Computed values

With r²SCAN, we obtain for lanthanum silicon tantalum oxynitride glass (La<sub>0.5</sub>Si<sub>0.43</sub>Ta<sub>0.07</sub>O<sub>0.892</sub>N<sub>0.595</sub>) (remark: a learned potential made the glass) a computed bandgap with tail states of 2.80 eV. Calculations on silicon tantalum oxynitride glass (Si<sub>0.81</sub>Ta<sub>0.19</sub>O<sub>1.275</sub>N<sub>0.547</sub>) with HSE (remark: a learned potential made the glass) yield a computed bandgap with tail states of 3.45 eV.